{"compound": "C₂₂H₁₈O₂", "space_group": "#2", "system": "at 2 GPa", "method": "rVV10", "lowest optical-branch frequency at the BZ center (negative for an imaginary mode) [cm^-1]": 55.39}
{"compound": "AuSn₂Sb₃ (gold tin antimonide)", "space_group": "#9", "method": "r2SCAN meta-GGA", "lattice parameter a [Å]": 7.921, "b [Å]": 13.75, "c [Å]": 7.913, "mass density [g/cc]": 6.541, "average nearest-neighbour interatomic distance [Å]": 2.730, "lattice parameter β (conventional cell) [deg]": 109.6}
{"compound": "Rh2CoPtAl4", "space_group": "R-3m", "system": "+2% biaxial strain in the (0001) plane, other dimensions held", "method": "r2SCAN meta-GGA", "D(E) averaged from about 0.2 eV below to about 0.2 eV above E_F [states/eV per atom]": 0.223, "DOS spin polarization near E_F [%]": 32.03, "largest on-site spin moment [μ_B]": 1.408}
{"compound": "V₅C₆ (vanadium carbide)", "space_group": "#65", "method": "r2SCAN meta-GGA", "volume per atom [A^3/atom]": 8.5}
{"compound": "SO2", "space_group": "Aea2", "system": "-1% uniaxial strain along [010]", "method": "evGW0@r²SCAN", "theoretical minimum direct energy gap [eV]": 8.167}
{"compound": "Ti₃Pt₂NiSi₃ (titanium platinum nickel silicide)", "space_group": "#8", "method": "HSE06 hybrid DFT", "energy relative to the ordered Imm2 structure [meV atom⁻¹]": 2.101}
{"compound": "Fe-Ni-Ga compound FeNi₂Ga", "space_group": "#123", "observed": "FeNi2Ga (orthorhombic martensite): saturation moment per atom = 0.792 μB (5 K)", "method": "HSEsol", "magnetic moment [μ_B/atom]": 0.99}
{"compound": "TaS2", "space_group": "P42/mnm", "method": "HISS+SOC", "theoretical bandgap energy [eV]": 0.00}
{"compound": "ZrHf₂S₄Te₂", "space_group": "#156", "method": "r²SCAN+D3(BJ)", "volume per atom [A^3/atom]": 25.0}
{"compound": "InGaAlSb₃ (indium gallium aluminum antimonide)", "space_group": "#6", "method": "HSE06 hybrid DFT", "D(E) averaged from about 0.4 eV below to about 0.4 eV above E_F [states/eV per atom]": 0.358}
{"compound": "Mg2LuSbO6", "space_group": "R3", "method": "DFT (PBEsol)", "bulk modulus K [GPa]": 154}
{"compound": "C₄H₁₂Br₄FeAs", "space_group": "#216", "system": "+4.5% shear strain between [001] and [110]", "method": "rVV10", "remark": "doubtful", "effective mass of electrons [mₑ]": 8.25}
{"compound": "In₃BN₂P₂", "space_group": "#156", "method": "AM05", "volume per atom [A^3/atom]": 17.1}
{"compound": "Hf₂OCl₅", "space_group": "#139", "system": "+2% biaxial strain in the (001) plane, other dimensions held", "method": "DFT (PBEsol)", "D(E) averaged from about 0.2 eV below to about 0.2 eV above E_F [states/eV per atom]": 0.336, "strain energy [meV atom⁻¹]": 10.07, "average of the two in-plane principal stresses (tension taken as positive) [GPa]": 2.947}
{"compound": "CaNiN (calcium nickel nitride)", "space_group": "#123", "method": "MACE-MPA-0 (machine-learned potential)", "formation enthalpy [eV atom⁻¹]": -0.68}
{"compound": "Sr2Ba2Mg2P2BiSb", "space_group": "Cm", "method": "PET-MAD-S 1.6 (machine-learned potential)", "bulk modulus K [GPa]": 36}
{"compound": "MgGa₂HfO₆ (magnesium gallium hafnium oxide)", "space_group": "#146", "method": "r2SCAN meta-GGA", "mass density [g/cc]": 6.945, "average nearest-neighbour interatomic distance [Å]": 1.952, "lattice parameter a [Å]": 5.131, "c [Å]": 13.79, "average Hf-site bond length (6 nearest neighbors) [Å]": 2.083}
{"compound": "RbKCu2H4", "space_group": "F-43m", "method": "r2SCAN meta-GGA", "effective mass of electrons [mₑ]": 0.25}
{"compound": "ZnCoAl₄O₈ (zinc cobalt aluminum oxide)", "space_group": "#216", "method": "PBEsol+DMFT", "theoretical bandgap energy [eV]": 5.14}
{"compound": "Cu₄SiGeS₆", "space_group": "#1", "method": "GW (G0W0 from r²SCAN)", "theoretical bandgap energy [eV]": 1.16}
{"compound": "SrPb2Te3", "space_group": "P-3m1", "method": "PET-OMat-S (machine-learned potential)", "modulus of rigidity (Hill average) [GPa]": 19.81, "Young's modulus (Voigt–Reuss–Hill average) [GPa]": 50.43, "elastic constant C11 [GPa]": 60.98, "elastic constant C12 [GPa]": 19.46, "elastic constant C13 [GPa]": 29.37, "elastic constant C33 [GPa]": 54.58}
{"compound": "Ti-Mo-Fe compound Ti₅Mo₄Fe", "space_group": "#123", "method": "DFT (PBEsol)", "formation enthalpy [eV atom⁻¹]": -0.11}
{"compound": "AuCu2Li", "space_group": "I-4m2", "system": "+2.4% biaxial strain in the (110) plane", "method": "vdW-DF3-opt1", "D(E) averaged from about 0.2 eV below to about 0.2 eV above E_F [states/eV per atom]": 0.262, "⟨v_F⟩ [10⁵ m/s]": 9.848, "strain energy [meV atom⁻¹]": 7.948, "average of the two in-plane principal stresses (tension taken as positive) [GPa]": 4.662}
{"compound": "LaGa2Si2", "space_group": "P-3m1", "system": "on the lattice of LaAl2Si2", "method": "HSE06 hybrid DFT", "D(E) averaged from about 0.2 eV below to about 0.2 eV above E_F [states/eV per atom]": 0.367}
{"compound": "Fe-Co-Pt-Ni compound Fe₂CoPt₂Ni₃", "space_group": "#47", "method": "MACE-MPA-0 (machine-learned potential)", "formation enthalpy [eV atom⁻¹]": -0.15}
{"compound": "CH4N2Se", "space_group": "P21212", "system": "at 2 GPa", "method": "rVV10", "effective mass of electrons [mₑ]": 1.18}
{"compound": "orpiment (As₂S₃)", "system": "-3.6% uniaxial strain along [001], other dimensions held", "observed": "unstrained As2S3 (phase not stated): smallest direct gap = 2.9 eV (single crystal, optical absorption and reflectivity)", "method": "rev-vdW-DF2", "theoretical minimum direct energy gap [eV]": 1.694}
{"compound": "Zn3S2Se", "space_group": "P63mc", "system": "at 2 GPa", "method": "SCAN", "median photon energy hν for optical transitions [eV]": 6.616}
{"compound": "Zr₂Hf₂Se₇Te", "space_group": "#8", "system": "at 6 GPa", "method": "r²SCAN+D3(BJ)", "largest Zr–ligand distance in the first coordination shell [Å]": 2.841, "volume change [%]": -12.09}
{"compound": "La3ScPt4", "space_group": "P4/mmm", "system": "on the lattice of Ca3ScPt4", "method": "PBEsol+SOC", "remark": "doubtful", "D(E) averaged from about 0.2 eV below to about 0.2 eV above E_F [states/eV per atom]": 0.705}
{"compound": "LaTiP₂ (lanthanum titanium phosphide)", "space_group": "#166", "method": "PET-MAD-S 1.6 (machine-learned potential)", "bulk modulus K [GPa]": 90}
{"compound": "Ir-Ru compound IrRu₇", "space_group": "#225", "system": "+1.5% shear strain between [110] and [001]", "method": "DFT (PBEsol)", "theoretical bandgap energy [eV]": 0.00}